DFT results

Within r²SCAN+rVV10, SiHCl3 adsorbed on hydroxylated bixbyite Y2O3(111), with 3.1 bridging OH per nm² (coverage 0.52 per nm², intact) (remark: at best metastable, as a reacted form is lower in r2SCAN+rVV10) is found to have a total Bader charge summed over the adsorbate atoms, net of nuclear charge of -0.06 e and an adsorption-induced change in vacuum level, ΔE_vac of 0.65 eV.

Ru(acac)3 adsorbed on bare Ru(0001) (coverage 0.63 per nm², intact) was studied in r²SCAN+rVV10 (remark: partly dissociated, with a bond stretched by over 18%), where its largest C-H bond length change upon adsorption equals 0.108 Å.

The etch step (*Si)2(*SiCl)GeCl → the surface without it + GeCl2(g) (GeCl2 leaving, with its neighbour's Cl) on Si0.5Ge0.5(100)-(2×1), with one Cl on each dimer atom (at a site where one Ge atom starts bonded to Cl at 2.16, Si at 2.40, Si at 2.41, Si at 2.46 Å, 1.22 nm² cell) was studied in HSE06-D3(BJ)//r²SCAN+rVV10 (remark: r2SCAN+rVV10 missed its lab check on desorption; for the first to leave a perfect terrace; one random arrangement of the alloy; other bonds change too), where its energy of reaction with the products at infinite separation equals 4.82 eV.

Within rev-vdW-DF2, atomic Cl adsorbed on Si-terminated C54-TiSi2(111) precovered with 3.7 N(CH3)2 per nm² (1.36 nm² cell) (remark: this method missed its lab check on clean surfaces) is found to have an adsorption energy, with more negative values meaning stronger binding of -3.39 eV and a change in adsorption energy relative to the clean surface (positive = weaker binding) of -0.09 eV.

wz-Al₀.₇₅Sc₀.₂₅N with a cation-site La concentration of 8.33% ((0001) film at 0% biaxial strain, one quasi-random Al32Sc12La4N48 cell, lowest unconstrained path found for polarization reversal in 48 formula units) was studied in DFT (LDA) (remark: not checked against measurements), where its switching barrier Eb equals 65.3 meV per formula unit.

the gas-phase reaction Mg(iBu)Cl → MgCl + iBu was studied in CCSD(T)//PBE0-D3(BJ) (remark: not checked against measurements), where its BDE_298 equals 253.0 kJ mol⁻¹.

An In atom (neighbours O at 2.11, 2.12, 2.20 and 2.24 Å; H at 1.78 Å; nearest metal Zn at 3.01 Å; 1.78 Å from the defect) at an O vacancy holding one H (charge -1; as H on metal; the missing O was bonded to 2 In and 1 Zn; nearest metals In at 2.0 Å, In at 2.1 Å, Zn at 2.4 Å, Ga at 2.8 Å and Ga at 2.9 Å) in amorphous InGaZnO₄ was studied in r²SCAN ΔSCF (remark: not checked against measurements; a learned potential made the glass; metals trap two of the electrons, and in HSE06 such forms are almost never as stable as charge +1; without the cell's charged background, about 0.2 eV higher per unit of positive charge), where its indium 3d core-level binding energy minus its mean value in the film without defects equals 0.16 eV.

Within DFT (r2SCAN), an interstitial nitrogen atom in diamond cubic Si [Fd3̄m, No. 227] (charge +1, C2v symmetry, local vibrational mode: the 2nd highest of 2) is found to have a proportion of the vibrational mode's kinetic energy localised on the nitrogen of the defect of 0.80, a higher of the kinetic energy distribution (KED) fractions for the 2 silicon atoms 1.78 Å from the defect's nitrogen of 0.10, a fraction of the mode's kinetic energy on a Si atom 1.78 Å from the defect's N atom (smaller fraction of 2 such atoms) of 0.10 and a displacement angle θ relative to ⟨110⟩ (defect N) of 0 °.

Within ωB97X-D3(BJ), gaseous SeO2F (name: fluorodioxoselenium) is found to have a zero-point energy of 0.214 eV.

Within DFT (r2SCAN), an In atom (bonded to 6 O; 3.56 Å from the defect) at interstitial H (charge -1; as H on metal; nearest metals In at 1.8 Å, In at 2.0 Å, In at 3.1 Å, In at 3.4 Å and In at 3.4 Å) in amorphous In₂O₃ (remark: such values missed their lab check, which had only other elements; a learned potential made the glass; usually not the lowest form at this charge; includes a lasting rearrangement of the glass; the sign means little, as η is near 1) is found to have a QCC C_Q for In-115 of 134 MHz and an asymmetry ηQ of the quadrupole coupling tensor of 0.94.

Within DFT-PBEsol, a tungsten-for-ruthenium substitution in B2 AlRu [Pm3̄m, No. 221] (remark: not checked against measurements) is found to have a triply degenerate eigenvalue of the elastic dipole tensor (> 0 for dilatation of the crystal) of 5.8 eV.

gaseous GeH2(OH2) (name: aquadihydridogermanium) was studied in binary-encounter-Bethe (BEB) theory on Hartree-Fock orbitals with an ωB97M-V threshold (remark: not checked against measurements), where its ionization rate constant Kiz for Maxwellian electrons at Te = 2 eV equals 6.1e-16 m³/s, its ionization rate constant Kiz for Maxwellian electrons at Te = 3 eV equals 3.5e-15 m³/s, its ionization rate constant Kiz for Maxwellian electrons at Te = 5 eV equals 1.7e-14 m³/s and its ionization rate constant Kiz for Maxwellian electrons at Te = 10 eV equals 6.7e-14 m³/s.